wurtzite ZnO (space group P63mc), As on O's site, charge 0, spin 1/2, about Cs symmetry, nucleus: As with 4 Zn at 2.33 to 2.35 Å, part of the defect and with the most spin / PBEsol on HSE06 geometries / ⁷⁵As nuclear quadrupole coupling constant 209 MHz / net spin within the atom's Voronoi cell 0.440 electrons
zinc-blende gallium arsenide (space group F-43m, #216), F_As defect, charge +1, spin 1/2, about Cs symmetry, nucleus: As with 4 Ga at 2.44 to 2.46 Å, 2.45 Å from the atom with the most spin, mean of 2 alike / r2SCAN on HSE06 geometries (remark: this charge is never the stable one) / ⁷⁵As nuclear quadrupole coupling constant 17.3 MHz / net spin within the atom's Voronoi cell 0.057 electrons
alpha-quartz SiO2 (space group P3221), As on Si's site next to F on O's site, charge +1, spin 1/2, about C1 symmetry, nucleus: As with 3 O at 1.69 to 1.72 Å, part of the defect and with the most spin / r2SCAN on HSE06 geometries (remark: this charge is never the stable one) / ⁷⁵As nuclear quadrupole coupling constant -42.1 MHz / net spin within the atom's Voronoi cell 0.385 electrons
diamond cubic silicon (space group Fd-3m, #227), As_i defect, charge 0, spin 1/2, about Cs symmetry, nucleus: As with 3 Si at 2.27 to 2.71 Å, part of the defect and with the most spin / HSE06 / ⁷⁵As nuclear quadrupole coupling constant 120 MHz / ηQ 0.89 / net spin within the atom's Voronoi cell 0.430 electrons / Ns↑ − Ns↓ in the atom's PAW sphere 0.005 electrons / Np↑ − Np↓ in the atom's PAW sphere 0.224 electrons / d-orbital spin population in the atom's PAW sphere 0.002 electrons
wurtzite aluminum nitride (space group P63mc, #186), As_Al defect, charge -3, spin 1/2, about C1 symmetry, nucleus: As with 1 N at 2.01 Å and 2 Al at 2.52 to 2.58 Å, part of the defect and with the most spin / HSE06 (remark: this charge is never the stable one) / ⁷⁵As nuclear quadrupole coupling constant -331 MHz / ηQ 0.79 / net spin within the atom's Voronoi cell 0.460 electrons / Ns↑ − Ns↓ in the atom's PAW sphere 0.009 electrons / Np↑ − Np↓ in the atom's PAW sphere 0.270 electrons / d-orbital spin population in the atom's PAW sphere 0.007 electrons
alpha-gallium nitride, As_Ga defect, charge +1, spin 1/2, about C3v symmetry, nucleus: As with 4 N at 1.91 to 2.16 Å, part of the defect, 2.16 Å from the atom with the most spin / PBEsol on HSE06 geometries (remark: this charge is never the stable one) / ⁷⁵As nuclear quadrupole coupling constant -15.7 MHz / net spin within the atom's Voronoi cell 0.186 electrons
4H-silicon carbide, As_Si–Va_Si complex, 4H polytype, charge -2, spin 1/2, on the quasi-cubic site of Si and the quasi-cubic site of Si, about C1 symmetry, nucleus: As with 4 C at 1.81 to 1.96 Å, part of the defect, 4.87 Å from the atom with the most spin / HSE06 / ⁷⁵As nuclear quadrupole coupling constant -88.3 MHz / ηQ 0.09 / net spin within the atom's Voronoi cell 0.002 electrons / d-orbital spin population in the atom's PAW sphere 0.001 electrons
baddeleyite-type hafnia, As_O defect, charge +2, spin 1/2, on the O site with 3 Hf at a mean 2.08 Å, about C1 symmetry, nucleus: As with 1 O at 1.91 Å and 3 Hf at 2.56 to 2.83 Å, part of the defect and with the most spin / r2SCAN on HSE06 geometries (remark: this charge is never the stable one) / ⁷⁵As nuclear quadrupole coupling constant -365 MHz / net spin within the atom's Voronoi cell 0.501 electrons
alpha-aluminum oxide, As_Al defect, charge -3, spin 1/2, about C1 symmetry, nucleus: As with 2 O at 1.99 to 2.01 Å, part of the defect and with the most spin / r2SCAN on HSE06 geometries (remark: this charge is never the stable one; the sign means little, as η is near 1) / ⁷⁵As nuclear quadrupole coupling constant -442 MHz
monoclinic zirconium dioxide (space group P21/c, #14), As_O defect, charge 0, spin 1/2, on the O site with 3 Zr at a mean 2.09 Å, about C1 symmetry, nucleus: As with 4 Zr at 2.49 to 2.83 Å and 3 O at 2.60 to 2.81 Å, part of the defect and with the most spin / DD-PBE0 on HSE06 geometries (remark: this charge is never the stable one) / ⁷⁵As nuclear quadrupole coupling constant 263 MHz / net spin within the atom's Voronoi cell 0.556 electrons